DFT results

Within PET-OMAD-S (machine-learned potential), AsPRu3 [No. 164] ((2+2) SL) is found to have a bulk elastic modulus of 212 GPa. NbWB4 [R3m] (1 + 1 superlattice) was studied in DFT-LDA (remark: doubtful: it includes the strain energy of another functional's geometry), where its E_f equals -0.5 eV per atom. Within vdW-DF3-opt2, CNZr2 [No. 123] ((1+1) SL) is found to have a density of states within about 0.4 eV of the Fermi energy of 0.259 states/eV per atom, a G_Hill of 178.7 GPa, an E_Hill of 431.7 GPa, a VRH Poisson's ratio of 0.208, a polycrystalline longitudinal sound velocity of 8.342 km s⁻¹ and a transverse elastic wave velocity in the polycrystal of 5.066 km s⁻¹. Within HSE06 hybrid DFT, indium metal [No. 139] is found to have a density of states within about 0.4 eV of the Fermi energy of 0.385 states/eV per atom. Within MACE-MPA-0 (machine-learned potential), As2Ir3La2NiP2 [No. 3] ((2+2) SL) is found to have a mean atomic volume of 18 Å^3/atom. Fe2Ni5Pd5 [Pmma] (2 + 2 superlattice) was studied in r2SCAN meta-GGA, where its mean atomic volume equals 13 Å^3/atom. FeCoNiPt intermetallic [No. 6] ((2+2) SL) was studied in SCAN, where its calculated E_gap equals 0.0 eV. BiInSeTe [No. 160] ((1+1) SL) was studied in PET-OMAD-S+D3(BJ) (machine-learned potential), where its mean atomic volume equals 28 Å^3/atom. Within r2SCAN meta-GGA, Na2SrSeS [P3m1] (1 + 1 superlattice) is found to have an E_f of -1.7 eV per atom. Within r2SCAN meta-GGA, Y2RuZnC [P4/mmm] is found to have a mean atomic volume of 19 Å^3/atom. Within PBEsol+DMFT, YCo2Si (yttrium cobalt silicide) [No. 63] is found to have a largest long-lived d-shell local moment in the paramagnetic state of 0.275 Bohr magnetons, a max. d-shell μ_inst of 1.438 Bohr magnetons and a mass enhancement factor of 1.415. NbCo4Cu intermetallic [No. 216] was studied in WC, where its magnetization M equals 0.4 μB per atom. Within DFT (PBEsol), Ge2Pt2SeTe [No. 4] ((4+4) SL) is found to have an E_f of -0.5 eV per atom. Hg2ZnCdS4 (mercury zinc cadmium sulfide) [No. 8] ((1+1) SL) was studied in PET-MAD-S 1.6 (machine-learned potential), where its E_f equals -0.6 eV per atom. Within r2SCAN meta-GGA, BiOSbSr4 [No. 107] is found to have an electron band mass of 0.24 m0. NaNbO3 [P4mm] was studied in EV93, where its median optical transition energy equals 5.687 eV.